Calculated properties

1. rhombohedral Lu8Zr7N6 (R3m, no. 160): r2SCAN calculated VBM–CBM gap 0.00 eV